Calculated properties

DFT (r2SCAN) run on InAl2B3Sb5As (P1, triclinic) finished: formation energy referenced to the Cm phases of Al2InB3Sb6 and Al2InB3As6 = -41.24 meV per atom
DFT-PBEsol run on Al2InB3SbAs5 (Cm) finished: formation energy referenced to the Cm phases of Al2InB3Sb6 and Al2InB3As6 = -36.38 meV per atom
AM05 run on Al2InB3Sb3As3 (Cm) (remark: doubtful: it includes the strain energy of another functional's geometry) finished: formation energy referenced to the Cm phases of Al2InB3Sb6 and Al2InB3As6 = 79.50 meV per atom